Calculated properties

With r2SCAN on HSE06 geometries, we obtain for Ge on Al's site next to Y on Al's site in alpha-Al2O3 (space group R-3c) (charge 0, spin 1/2, about C3 symmetry, nucleus: O with 2 Al at 1.83 to 1.85 Å, 1 Ge at 2.12 Å and 1 Y at 2.27 Å, 2.12 Å from the atom with the most spin, mean of 3 alike) (remark: this charge is never the stable one) a ¹⁷O quadrupole coupling constant of 3.17 MHz and a site spin magnetisation (Voronoi-cell integration) of 0.069 electrons.
Calculations on the aqueous cleavage of the Ge-N bond of GeF3-NHGe(OH)3 (a cluster model of the oxidised surface of a nitride of Ge) by OH⁻ (3 further explicit waters, etchant at 1 mol/L, associative path) with r2SCAN-D4/SMD//B3LYP-D4 (remark: this method missed its lab check; no saddle was found, so a constrained structure stands in for it) yield an activation free energy from the separated reactants to the first transition state (Ge–O bond formation) at 25 °C of -8.1 kJ mol⁻¹.
Calculations on an O atom (bonded to 2 In and 1 Ga at 1.88 to 2.32 Å) in amorphous In-Ga-O with In:Ga = 1:1 (quenched, defect-free, sample ID 7) with DFT-r2SCAN (remark: such values missed their lab check; a learned potential made the glass) yield a ¹⁷O C_Q of 7.25 MHz and an asymmetry η_Q of the quadrupole coupling tensor of 0.23.
Calculations on Ge-site Ti impurity at the 30-degree Shockley partial dislocation in germanium (space group Fd-3m, No. 227) (Burgers vector 1/6⟨112⟩, line along ⟨110⟩, glide plane (111), core structure: glide set, with its core atoms paired along the line, one defect per 16.1 Å of line) with DFT-r2SCAN yield a d_NN(Ti), bulk, q = -1 of 2.51 Å, a net charge on the titanium atom from Löwdin population analysis, for the bulk defect with total charge -1 of 0.87 e and a Hirshfeld μ(Ti), bulk site, charge state -1 of 0.84 Bohr magnetons.
With one-shot HSE06 on r2SCAN+rVV10 orbitals and geometries, we obtain for an M-phase (P21/c) ZrO2 (-111) film with 5 layers of metal ions and vacuum on both sides (adsorbate density 6 H2O/44 Å² on each face) (remark: not checked against measurements; some molecules are loosely bound and turn easily; sensitive to the arrangement of H) an ionisation energy minus that of the adsorbate-free film (taken from the bulk valence band edge, mean of both sides) of -1.53 eV.
Calculations on a Zn atom (bonded to 4 O; to 5 O without the defect; 3.75 Å from the defect) at interstitial H (charge -1; as a hydroxyl; nearest metals Zn at 2.2 Å, In at 2.4 Å, In at 2.5 Å, In at 2.7 Å and In at 3.1 Å) in amorphous In-Zn-O with In:Zn = 5:1 with DFT-r2SCAN (remark: such values missed their lab check; a learned potential made the glass; the structure isn't a minimum in HSE06; it may ionize in a larger cell; metals trap two of the electrons, and in HSE06 such forms are almost never as stable as charge +1; includes a lasting rearrangement of the glass) yield a C_Q(⁶⁷Zn) of 18.8 MHz and an asymmetry η_Q of the quadrupole coupling tensor of 0.57.
With RPBE, we obtain for one adsorbed Ta atom on a (111)-oriented Ir substrate compressed by 3% along both in-plane directions (remark: the same calculation in r2SCAN+rVV10 missed its lab check on metal adatoms) an adatom adsorption energy, E_ads = E(slab+atom) − E(slab) − E(atom) of -7.062 eV.
With DFT-r2SCAN, we obtain for a pair of substitutional platinum (replacing nickel) and interstitial hydrogen atoms in nickel monosilicide (space group Pnma, No. 62) (MnP-structured host, 96-site supercell, separation 3.73 Å, disjoint first-neighbour shells, local environment of H: 3 Ni, 2 Si) a relaxation volume difference ΔΩ_rel (pair minus sum of isolated defects) of -0.1 Å^3, a max. displacement of a matrix atom of 0.15 Å, a partial charge on platinum from Bader analysis of -1.63 e, a nearest Pt–Si separation of 2.36 Å, a displacement of Pt from the ideal lattice site of 0.03 Å and a partial charge on hydrogen from Bader analysis of -0.28 e.
Calculations on the recoil ejection of MoF from the surface of initially bare Mo(100), then modified (added F: 7.6 per nm²) (kick along the outward normal to the group MoF as a whole with ligands that it shared with its neighbours, which has 8 Mo-Mo and 1 F-Mo bonds to the surface and whose Mo lies 1.60 Å below the highest atom, 0.79 nm² cell at 0 K, one trajectory after a recoil of 7.767 eV) with r2SCAN molecular dynamics yield a net spin moment inside the atomic spheres of the MoF at 15.51 fs of 0.00 Bohr magnetons, a net spin moment inside the atomic spheres of the MoF at 32.62 fs of 2.79 Bohr magnetons, a net spin moment inside the atomic spheres of the MoF at 51.42 fs of 3.32 Bohr magnetons, a net spin moment inside the atomic spheres of the MoF at 73.06 fs of 3.62 Bohr magnetons, a net spin moment inside the atomic spheres of the MoF at 102.48 fs of 3.74 Bohr magnetons and a net spin moment inside the atomic spheres of the MoF at 134.8 fs of 3.86 Bohr magnetons.
With DFT-r2SCAN, we obtain for Mg on Zn's site at the perfect screw dislocation in ZnS (space group F-43m) (Burgers vector 1/2⟨110⟩, line along ⟨110⟩, core structure: shuffle set, in the middle of a six-membered ring, one defect per 15.2 Å of line) a d_NN(Mg), bulk, q = 0 of 2.42 Å, a net charge on the magnesium atom from Löwdin population analysis, for the bulk defect with total charge 0 of 1.45 e and a ΔV_rel (bulk, q = 0) of 5.9 Å^3.
Calculations on the band of the skeletal bend at CH bonded to two C and Ru (mixed with the bend of CH bonded to two C and Ru; skeletal bend at Ru bonded to five C and two O; the higher in wavenumber of 2 such; one mode per cell) at the reacting site before the step O-Ru(EtCp)* + N2H4 → O-Ru(NHNH2)* + EtCpH (earlier: Ru(EtCp)(dmpd) binds at O-H and loses dmpd as Hdmpd; dmpd = 2,4-dimethylpentadienyl) on hydroxylated α-cristobalite SiO2(101) (single silanols, 4.9 OH/nm²) (1.6 nm² per periodic cell) with r2SCAN+rVV10 (remark: not checked against measurements) yield a per-cell infrared absorption intensity for light polarized normal to the surface of 0.1 km/mol.
Calculations on a 4-atom Ti cluster on the bare NiAl(110) surface (no chemical reaction with the support) with r2SCAN+rVV10 (remark: this method missed its lab check) yield a total energy difference, heaped or upright configuration minus flat-lying configuration of 1.39 eV.
With rev-vdW-DF2 with HSE06 band edges, we obtain for Au_As in arsenic triselenide (space group C2/m, No. 12) (4i site, CN = 3 (Se), d_avg = 2.47 Å, each μ equal to that of the pure element) (remark: a lower state may be missing; not checked against measurements) a formation energy ΔE_f with the Fermi level at the center of the bandgap of 1.09 eV and an energetically most favorable charge state, Fermi level halfway between VBM and CBM of -2 e.
With DD-RSH-CAM, we obtain for Nb_Al in ordered In0.5Al0.5P (space group P-4m2, No. 115) (remark: less sure for a partly filled d or f shell; a charge may not be stable) a transition level ε(+2/+1) measured from the VBM of 0.23 eV and a transition level ε(+2/+1) measured down from the CBM of 2.14 eV.
Calculations on Co diffusion along the coincidence interface of Ru(0001) with β-Si3N4(0001) (near-coincidence 25:3 cell, rotated through 30°, Si3N4 layer under 2.6% and 2.6% in-plane strain) with RPBE (remark: the same calculation in r2SCAN missed its lab check; an idealized interface) yield a Q along [2-1-10] (formation + migration) of 3.02 eV, a Q along [01-10] (formation + migration) of 3.02 eV, an activation energy in the easiest direction minus the bulk value of -1.57 eV and a segregation-corrected activation energy difference, Q_gb + E_seg − Q_bulk (easiest direction) of -2.22 eV.
With PBEsol on HSE06 geometries, we obtain for the Mg_Hf-Mg_Hf associate in ferroelectric orthorhombic hafnium oxide (charge -1, spin 1/2, about C1 symmetry, nucleus: Mg with 6 O at 2.05 to 2.30 Å, part of the defect, 3.19 Å from the atom with the most spin) (remark: this charge is never the stable one; the electron may be partly the host's own) a ²⁵Mg quadrupolar coupling constant C_Q of -6.95 MHz and a site spin magnetisation (Voronoi-cell integration) of 0.009 electrons.
With scalar-relativistic ωB97M-V, we obtain for the isolated neutral La–Pb diatomic system (lowest-energy electronic solution found, vs. two non-interacting atoms) (remark: not checked against measurements; lacks spin-orbit coupling, which matters here) a potential energy of interaction with the atoms 1.2 Å apart of 166.5 eV, a potential energy of interaction with the atoms 1.3 Å apart of 113.4 eV, a potential energy of interaction with the atoms 1.4 Å apart of 78.33 eV, a potential energy of interaction with the atoms 1.5 Å apart of 54.42 eV, a potential energy of interaction with the atoms 1.6 Å apart of 37.73 eV and a potential energy of interaction with the atoms 1.8 Å apart of 17.39 eV.
With r2SCAN+rVV10 on rev-vdW-DF2 geometries, we obtain for an ordered monolayer of the thiol C11H22S (R-SH → RS* + ½ H2, R = undec-10-enyl) on adsorbate-free RuAl(110) (3.19 molecules per square nanometre, with 2 in the computational cell) (remark: this kind of calculation missed its lab check; r2SCAN+rVV10's magnetism here may be an artefact; such changes were mostly too negative) a ΔΦ of -0.95 eV.
With harmonic transition-state theory on optB88-vdW//rev-vdW-DF2, we obtain for SiHCl3* dissociation to SiHCl2* + Cl* over Si-precovered, Si-terminated TaSi2(10-12) (11.8 adatoms/nm²) (slab cell with a surface area of 1.53 nm²) (remark: the same calculation in rev-vdW-DF2 missed its lab check on clean surfaces' barriers) a log10 k_f(200 °C) in s⁻¹ of 5.9, a log10 k_f(300 °C) in s⁻¹ of 7.0, a log10 k_f(400 °C) in s⁻¹ of 7.8, a log₁₀(k_−1/s⁻¹), reverse step, per site with θ = 1 for each reacting adsorbate, T = 300 °C of -1.8 and a base-10 logarithm of the reactive sticking coefficient at 300 °C of -3.9.
With HSE06 on r2SCAN+rVV10 geometries, we obtain for wurtzite ZnO with Cd on 8.33% of the cation sites ((0001) film at +3% biaxial strain, one quasi-random Zn44Cd4O48 cell, uniform polarization reversal through the layered hexagonal structure) a computed E_g (at the transition state) of 2.63 eV.
Calculations on the reaction Sn(C2H5)* + F* + Zn(C2H5)2(g) → Sn(C2H5)2* + ZnF(C2H5)(g) at a top Sn atom (originally bonded to 6 F) on SnF4(001) (1.65 nm² cell) with rev-vdW-DF2//r2SCAN+rVV10 (remark: not checked against measurements; a state may be metastable) yield a reaction energy of ligand uptake of 0.48 eV.
Calculations on an O atom (bonded to 3 Ga; 2.63 Å from the defect) at an O vacancy holding one H (charge +1; as H on metal; the missing O was bonded to 3 Ga; nearest metals Ga at 1.8 Å, Ga at 2.1 Å, Ga at 2.9 Å, Ga at 3.1 Å and Ga at 3.7 Å) in amorphous Ga-Zn oxide (Ga:Zn = 5:1) with LAK on r2SCAN geometries (remark: such values missed their lab check; a learned potential made the glass; includes a lasting rearrangement of the glass) yield a ¹⁷O C_Q of 5.20 MHz.
Calculations on Pt_i in zircon (ZrSiO4) (at the global minimum of its migration energy profile) with DFT-PBEsol (remark: a rival form or path lies close; not checked against measurements) yield a lowest eigenvalue of the elastic dipole tensor in charge state 0 (positive for lattice expansion) of 10.3 eV, a second-largest principal component of the elastic dipole tensor for charge state 0 (positive if the defect expands the lattice) of 15.5 eV and a largest principal value of the elastic dipole tensor in charge state 0 (positive for lattice expansion) of 19.5 eV.
With PBE0-D3(BJ) on r2SCAN+rVV10 geometries, we obtain for the reaction Si-O + HF → Si-F + H-O of one molecule with one Si-O bond in non-crystalline CaMgSi2O6 (for cleavage of an individual 1.6 Å Si–O bond chosen for a low-lying transition state, target Si bearing 4 O, departing O shared by 1 Si and 2 Ca at 94° and 134° to that bond) (remark: not checked against measurements; a learned potential made the glass; other bonds change too; the search is unsure in glasses with a metal) a relative energy ΔE of the reactant complex (free gas + empty glass = 0) of -0.85 eV.
Calculations on the O-site Cl dopant in amorphous InGaZnO (In/Ga/Zn = 3/1/1) (where the host O atom was bonded to Zn at 1.96, 2.06 and 2.14 Å and to In at 2.08 Å) with DFT-HSE06 (remark: a learned potential made the glass; not checked against measurements; one site in one model) yield a Fermi level, counted upwards from the conduction band minimum, at which the ion takes two electrons and parts into a neutral O vacancy and a distant ion (charge +1) of 0.80 eV.
Calculations on the reaction Ru(C2H5)Cp(CO)2* → RuCp(CO)2* + C2H5* on Ru(10-15) precovered with 8.9 CO per nm² (slab cell with a surface area of 1.69 nm²) with rev-vdW-DF2 (remark: this method missed its lab check on clean surfaces' barriers; the barrier may be far too high, as the path may not begin at the reactant's lowest pose) yield an activation energy from the adsorbed reactant of 1.00 eV.
Calculations on Zr–O bond cleavage in Zr(OH)3-OZr(OH)3 (a cluster model of ZrO2) by HF2⁻ in aqueous solution (2 additional explicit water molecules, 1 M etchant, pathway in which the metal first binds the incoming group) with LC-ωPBE-D3(BJ)/SMD//B3LYP-D4 (remark: this method missed its lab check; the change with temperature is unreliable; the metal has fewer neighbors than in many solids, so may react far more easily than its film; the metal may hold too few waters; ωB97M-V's barriers on metals are below measured ones; forms with a further bridge, which can be much lower, were left out) yield a log10(k_Eyring/s⁻¹) per bond at 80 °C with 1 mol/L etchant of 3.8.
Calculations on polar orthorhombic (Pca21) Hf0.5Zr0.5O2 with Al on 3.12% of the cation sites and H on 1.56% of the anion sites (stress-free, one quasi-random Zr16Hf15AlO63H cell, uniform polarization reversal with the polar and spacer layers swapping roles) with r2SCAN+rVV10 (remark: another path to the same state is lower) yield a volume per cation at the transition state of 35.49 Å^3 and a computed E_g (at the transition state) of 4.97 eV.
With RPBE on rescaled r2SCAN geometries, we obtain for a freestanding [100]-oriented nanowire, 0.59 nm in diameter, of triniobium aluminide (space group Pm-3n, No. 223) (8 atoms per unit cell, composition Al2Nb6) (remark: not checked against measurements) an energy per atom relative to the bulk crystal at 0 K of 1.549 eV per atom and an excess energy per unit nominal surface area at 0 K of 2.04 J m⁻².
Calculations on the V_Al-C_N associate in w-aluminum nitride (M_tot = 0 μ_B at q = +2, M_tot = 1 μ_B at q = +1) with DFT-HSE06 (remark: it has rearranged away from the named sites; the same atoms are lower as another defect; one charge is never the lowest (negative U); an unsure charge correction) yield a mass-weighted structural difference ΔQ = (Σ m_i ΔR_i²)^½ between charge states +2 and +1 of 1.38 amu^½ Å and a ΔR_max between charge states +2 and +1 of 0.25 Å.
Calculations on gaseous Pb(OH)3 (name: trihydroxolead) with G0W0@ωB97X-D3(BJ)//ωB97X-D3(BJ) (remark: not checked against measurements) yield a BE of occupied level 13 (levels counted from the highest, degeneracies grouped) of 30.3 eV.
Calculations on a C atom (bonded to 3 H and C) of intact adsorbed EtSH on bare Si(111), with adatoms and rest atoms (2×2) (coverage 0.65 per nm²) with r2SCAN ΔSCF on r2SCAN+rVV10 geometries (remark: its lab check passed, but had no case like this; the real surface's full reconstruction is left out; at best metastable, as a reacted form is lower) yield a C 1s BE (vs. E_vac of the adsorbate-free surface, one-point calibration to experiment) of 290.52 eV.